Simulation summary

Formula; Symmetry; Case; Functional; Remark; Result
interstitial O near the orthorhombic Hf0.5Zr0.5O2(100)/amorphous SiO2 interface; -; 0.4 Å into the orthorhombic Hf0.5Zr0.5O2 from interface 2, bonded to 1 Hf + 1 Si + 1 Zr at charge +2, bonded to 1 Hf + 1 Si + 1 Zr at charge -2; r2SCAN; "one site in one model; the defect moves or rebonds away from this site; the same calculation in HSE06 missed its lab check"; "E(+1/0) − E_v, orthorhombic Hf0.5Zr0.5O2 0.70 eV; E(0/-2) − E_v, orthorhombic Hf0.5Zr0.5O2 1.63 eV"
near-interface carbon interstitial in Al2O3/4H-SiC(0001); -; amorphous Al2O3 on 4H-SiC(000-1) (C face), interface no. 2, 1.7 Å from the interface into the Al2O3, coordinated by 1 Al + 2 O at q = 0 and by 2 Al + 1 O at q = -4; TASK; "one site in one model; includes a wider rearrangement of the stack; its rebonding leaves an atom further out short of a bond; involves a charge that breaks a bond of the interface's own; the defect moves or rebonds away from this site; not converged with the cell's size; the same calculation in HSE06 missed its lab check"; "defect effective U parameter centered on charge state -1 0.45 eV; defect effective U parameter centered on charge state -2 1.42 eV"
ZnF2 (110); -; ligand transfer F* + SiHCl(CH3)2 → H* + SiFCl(CH3)2, which hands H to a top Zn atom (originally bonded to 5 F), 1.65 nm² surface cell; RPBE//r2SCAN+rVV10; not checked against measurements; "E_ads before reaction (negative = bound) -0.01 eV; reaction energy ΔE = E(separated products) − E(separated reactants) -0.33 eV; energy of the adsorbed product state with respect to the separated reactants -0.38 eV; desorption energy of the product molecule 0.05 eV"
NH2/NH-terminated β-Si3N4(0001) (6.0 NH2/nm², 6.0 NH/nm²); -; etch step (*N)2(*NH)Si(SH) + HCl(g) → (*N)2(*NH)SiCl + H2S(g) (HCl replacing SH), 1.50 nm² surface cell; HSE06-D3(BJ)//r2SCAN+rVV10 with a CCSD(T) cluster correction; "r2SCAN+rVV10 missed its lab check on barriers; a higher saddle may lie on the way; a lower path may exist; a proton is already shared or passed in the adsorbed state; the saddle may be that of another motion"; energy barrier from the adsorbed reactants to the transition state 2.42 eV
HCO(ads) on I-precovered Mo(110) with an I areal density of 5.3 × 10^14 cm⁻²; -; surface cell area 1.12 nm²; r2SCAN+rVV10//rev-vdW-DF2; the same calculation in rev-vdW-DF2 missed its lab check on clean surfaces; "energy of formation from CH4(g), H2O(g) and H2(g) 0.93 eV; ΔE_ads relative to the clean surface (positive = weaker adsorption) 0.68 eV"
one additional N atom incorporated in an amorphous Ru72B28 matrix; -; one amorphous cell, energetically most favourable site, Ru 1.95 Å, Ru 1.99 Å, Ru 1.99 Å, Ru 2.02 Å, Ru 2.15 Å nearby, zero-point energy excluded; RPBE on rescaled r2SCAN geometries; "not checked against measurements; a most stable site has a host atom moved to another place, and a lower one may have been missed; a learned potential made the glass"; solution energy E_s per dissolved atom at the energetically preferred site, from N2 gas 0.61 eV
NbSi2; P6222; P on Si's site near Si on Nb's site; r2SCAN + defect scattering theory; "not checked against measurements; less reliable, as a host atom has left its site; another form has nearly the same energy"; "direction-averaged residual resistivity per atomic percent in the dilute limit 65.3 μΩ cm per at.%; a-axis residual resistivity per atomic percent in the dilute limit 81.9 μΩ cm per at.%; c-axis residual resistivity per atomic percent in the dilute limit 32.1 μΩ cm per at.%"
adsorbate-free Cu(111); -; "C atom (in C5H5Co; bonded to H, 2 C and Co; one of 5 alike) of the adsorbed product of the step Co(C5H5)(CO)* → Co(C5H5)* + CO* (earlier: CoCp(CO)2 dissociates at its bond to CO), at a coverage of 1.14/nm²"; PBEsol ΔSCF on r2SCAN+rVV10 geometries; "its lab check passed, but had no case like this; may be in another magnetic state; the product may have lower forms"; E_B(C 1s) (E_F = 0, calibrated to one experimental line) 284.01 eV
amorphous indium gallium zinc oxide with an atomic ratio of In:Ga:Zn = 1:3:2; -; "In atom (bonded to 6 O; 3.63 Å from the defect) at an O vacancy holding one H (charge +1; as H on metal; the missing O was bonded to 3 Ga; nearest metals Ga at 1.8 Å, Ga at 1.8 Å, Ga at 3.3 Å, Ga at 3.4 Å and Ga at 3.4 Å)"; r2SCAN; "not checked against measurements; a learned potential made the glass; without the cell's charged background, about 0.2 eV higher per unit of positive charge; with the core hole its sign may differ"; "initial-state In 1s binding energy relative to the average for indium in the defect-free film 0.43 eV; defect-induced initial-state shift in the In 1s binding energy of the same atom -0.03 eV"
BN; F-43m; interstitial Si; HSE06; "a lower state may be missing; the guest may have taken a host atom's site; not converged with the cell's size; the host's gap may be too narrow; this method missed its lab check"; "acceptor ionization energy (0/-1) 5.30 eV; trap depth E_c − E_t (0/-1) 0.49 eV"
TaSi2; P6222; In on Ta's site; PBEsol on r2SCAN geometries; not checked against measurements; In impurity formation energy, referenced to bulk In and bulk Ta 4.77 eV
MgO(100) with each replaced O exchanged for 2 F, 5.7 per nm², starting from the bare surface; -; recoil ejection of Mg from the surface, θ = 0° kick along the outward normal to Mg, anchored by 1 Mg-O and 4 Mg-F bonds, 0.16 Å below the highest atom, 1.41 nm² cell, 0 K; r2SCAN molecular dynamics; not checked against measurements; "minimum recoil kinetic energy needed to escape the surface 13.1 eV; threshold recoil energy / frozen-atom removal energy 1.10"
amorphous indium gallium zinc oxide with an atomic ratio of In:Ga:Zn = 5:1:3; -; "O atom (neighbours Ga at 1.83 Å (which has 4 O), In at 2.08 Å (6 O), In at 2.14 Å (5 O), In at 2.34 Å (6 O); 2.61 Å from the defect) at interstitial H (charge -1; as H on metal; nearest metals In at 2.0 Å, In at 2.0 Å, Zn at 2.6 Å, Zn at 3.0 Å and Ga at 3.2 Å)"; HSE06 ΔSCF on r2SCAN geometries; "not checked against measurements; a learned potential made the glass; usually not the lowest form at this charge; without the cell's charged background, about 0.2 eV higher per unit of positive charge"; O 1s BE shift vs. mean O BE of the defect-free film 0.14 eV
rutile titanium dioxide; P42/mnm; point defect Ru_Ti, charge +1, spin 3/2, about D2h symmetry, nucleus: O with 1 Ru at 1.93 Å and 2 Ti at 2.00 to 2.02 Å, 1.93 Å from the atom with the most spin, mean of 4 alike; r2SCAN on HSE06 geometries; -; "¹⁷O quadrupole coupling constant -3.30 MHz; Voronoi atomic spin population ρ 0.163 electrons"
alpha-arsenic telluride; C2/m; point defect Gd_As, at the 4i position with 3 Te nearest neighbours at 2.67 Å on average; HSE06; "a lower state may be missing; this method missed its lab check"; only thermodynamically stable charge state 0.00 e
CFCCHC(CF2)O* → CF2CCHCCF* + O* step on a θ-CuAl2(101) slab with mixed Al/Cu termination; -; -; optB88-vdW//rev-vdW-DF2; "not checked against measurements; the surface itself rearranges"; energy of reaction with all species adsorbed separately -1.37 eV
adsorbate-free W(110); -; "C atom (in C5H5; bonded to H and 2 C, and to W of the surface; C-C 1.47 to 1.49 Å, C-surface W 2.13 Å; one of 2 alike) of the adsorbed product of the step CoCp2 → Co(C5H5)* + C5H5*, at a coverage of 0.88/nm²"; RPBE ΔSCF on r2SCAN+rVV10 geometries; "its lab check passed, but had no case like this; the product may have lower forms"; E_B(C 1s) (E_F = 0, calibrated to one experimental line) 283.71 eV
(Bi, F) co-doped rutile TiO2 with 1 Bi replacing Ti and 1 F replacing O in 16 formula units; -; minimum-energy configuration among those examined, no residual stress, sp. gr. P1, rutile parent-cell axes (a ≤ b); PBEsol; "not checked against measurements; the rutile cell can't hold a distortion that may lower it; functionals disagree on whether it's polar; undoped rutile TiO2 comes out much too soft; includes local shifts around the defects"; "average polar shift of Ti in the a direction 0.027 Å; average b-axis polar displacement of titanium atoms 0.048 Å; average c-axis polar displacement of titanium atoms 0.012 Å"
gas-phase protolysis Ti(CH3CH(CH3)O)4 + HCOOH → Ti(CH3CH(CH3)O)3(HCOO) + CH3CH(CH3)OH; -; -; transition-state theory with Eckart tunneling on r2SCAN-D4//ωB97X-D3(BJ); "the same calculation in ωB97M-V missed its lab check on rates; overstated, as the saddle lies below the reactants"; "log10 rate constant (cm3 molecule-1 s-1, 100 °C, high-P limit) -9.5; log10 rate constant (cm3 molecule-1 s-1, 200 °C, high-P limit) -9.4; log10 rate constant (cm3 molecule-1 s-1, 300 °C, high-P limit) -9.5; log10 rate constant (cm3 molecule-1 s-1, 400 °C, high-P limit) -9.9"
bare GaN(10-10); -; "C atom (in CH3Al; bonded to 3 H and Al) of reacted AlMe3 (split into CH3Al (on Ga and N) and 2 × CH3 (on Ga)), coverage 1.01 per nm²"; HSE06 ΔSCF on r2SCAN+rVV10 geometries; "not checked against measurements; other products may be lower"; C 1s BE shift from the vapor-phase AlMe3 value for C with bonds to 3 H and Al -0.26 eV
hexagonal (wurtzite) ZnO(10-10), starting from the bare surface, with 2 F in place of O at 0.7 per nm²; -; recoil ejection of ZnF from the surface, ZnF (bridging ligands included) kicked normal to and out of the surface, 2 Zn-O, 1 Zn-F and 1 F-Zn bonds to the surface, Zn lying 1.36 Å below the top atom, 1.34 nm² lateral cell, 0 K; r2SCAN+rVV10 on r2SCAN geometries; not checked against measurements; energy to remove a neutral ZnF fragment to infinity without any relaxation 6.52 eV
H-passivated Ge(001)-(2×1); -; "reaction GaCl3(g) + H* → GaCl2* + HCl(g) (exchange with a surface group; the two bonds swap partners) at a surface Sn atom next to Ge, 2.56 nm² surface cell"; r2SCAN+rVV10; -; "d(Ga–Sn) at the TS (bond formed) 2.61 Å; d(Cl–H) at the TS (bond formed) 1.69 Å; transition-state interatomic distance of the Sn–H bond broken in the reaction 2.32 Å; transition-state interatomic distance of the Ga–Cl bond broken in the reaction 2.37 Å; ν_i(TS), lower bound 759 cm-1"
pristine Cu2O (111) facet; -; "C atom (in C4H10Ga; bonded to 3 H and C; one of 2 alike) of reacted GaEt3 (split into C4H10Ga (on O) and C2H5CuO (with CuO from the slab, with no bond to the surface)), at a coverage of 0.81/nm²"; r2SCAN ΔSCF on r2SCAN+rVV10 geometries; "its lab check passed, but had no case like this; another termination may be more stable; the surface is metastable, as it has a lower form; includes a rearrangement of the slab; other products may be lower"; C 1s BE (vs. E_vac of the adsorbate-free surface, one-point calibration to experiment) 289.53 eV
monoclinic gallium oxide; -; Ca_Ga-V_O, Ga site with 4 O neighbours at a mean 1.84 Å and O site with 3 Ga neighbours at a mean 1.91 Å, magnetic moment 1 μ_B at q = +2 and 0 μ_B at q = +1, metastable configuration at q = +1; HISS; such barriers missed their lab check, and real ones can be far lower; "electron capture barrier E_b (classical, CCD, initial charge state q = +2) 1.18 eV; Marcus barrier height for electron trapping at the defect with charge +2 1.30 eV"
OH-terminated m-ZrO2(-111) (4.5 bridging OH nm⁻²); -; "C atom (in C6H16HfN2; bonded to 2 H, N and C; one of 2 alike) of the adsorbed product of the step O-H* + O-Hf(NEtMe)3* → (O)2Hf(NEtMe)2* + HNEtMe (earlier: Hf(NEtMe)4 binds at O-H and loses NEtMe as HNEtMe), at a coverage of 0.75/nm²"; PBEsol ΔSCF on r2SCAN+rVV10 geometries; "not checked against measurements; the product may have lower forms"; shift in C 1s core binding energy relative to carbon attached to 2 H, N and another C in Hf(NMeEt)4 gas -0.76 eV
dissociation of adsorbed H2 into 2 adsorbed H atoms on Ru(0001) at a Cl precoverage of 6.9 nm⁻²; -; surface cell area 1.02 nm²; rev-vdW-DF2; "this method missed its lab check on clean surfaces' barriers; it binds differently on the clean surface"; change in apparent activation energy relative to the clean surface, both measured from the gas phase 0.53 eV
bare Al(111); -; "W atom (in F5W; bonded to 5 F, and to Al of the surface) of the adsorbed product of the step WF6 → WF5* + F*, coverage 0.91 per nm²"; r2SCAN ΔSCF on r2SCAN+rVV10 geometries; "its lab check passed, but had no case like this; its calibration, in a metal, may not carry over; the product may have lower forms; less sure for a transition metal in a compound"; E_B(W 4f7/2) (E_F = 0, calibrated to one experimental line) 32.81 eV
zirconium silicate (ZrSiO4); I41/amd; Y_Zr-V_O, charge 0, spin 1/2, about Cs symmetry, nucleus: O with 1 Si at 1.61 Å and 2 Zr at 2.23 to 2.25 Å, 1.61 Å from the atom with the most spin; HSE06; this charge is never the stable one; net p-electron spin within the atom's projector augmented-wave sphere 0.063 electrons
a regular Si-Si bond near the interface of SiO2 on Si0.5Ge0.5(001) strained to Si; -; 1.5 Å into the Si0.5Ge0.5 from interface 1, at a site bonded to 1 Ge + 1 O + 2 Si; HSE06; one site in one model; "total spin magnetic moment (q = +2) 0.00 μB; shortest distance across the site, Si-Si (charge state +2) 3.06 Å"
amorphous Ga-Zn oxide (Ga:Zn = 5:1); -; "O atom (bonded to 3 Ga; 2.80 Å from the defect) at interstitial H (charge -1; as H on metal; nearest metals Ga at 1.5 Å, Ga at 2.7 Å, Ga at 2.8 Å, Ga at 3.2 Å and Zn at 3.4 Å)"; r2SCAN; "not checked against measurements; a learned potential made the glass; usually not the lowest form at this charge; without the cell's charged background, about 0.2 eV higher per unit of positive charge; with the core hole its sign may differ"; "initial-state O 1s binding energy relative to the average for oxygen in the defect-free film 0.06 eV; defect-induced initial-state shift in the O 1s binding energy of the same atom -0.26 eV"
Co-site Ru at the commensurate B20 CoSi(001)/TiN(111) heterointerface, Ti-terminated on the TiN side; -; solute replacing Co, d = 3.0 Å from the interface plane, solute density 1/1.15 nm⁻², coincidence cell 6:15, twist 0°, ε(TiN) = 1.5%, -2.4%; r2SCAN; "not checked against measurements; an idealized interface, with no sites tried inside the TiN; r2SCAN probably overstates its magnetism; the host has moments that may be an artifact; the interface was relaxed in a higher electronic state"; solute segregation energy, referenced to a substitutional site in bulk CoSi (negative values favour segregation) -0.47 eV
N_O near the Al2O3/GaN(0001) interface; -; 1.1 Å into amorphous Al2O3 from interface 1, Ga face (0001) of GaN against Al2O3, site bonded to 2 Al + 1 Ga; TASK; "one site in one model; includes a wider rearrangement of the stack; not converged with the cell's size; its depth differs with its charge; the same calculation in HSE06 missed its lab check"; "defect effective U parameter centered on charge state +3 0.18 eV; defect effective U parameter centered on charge state +2 0.71 eV"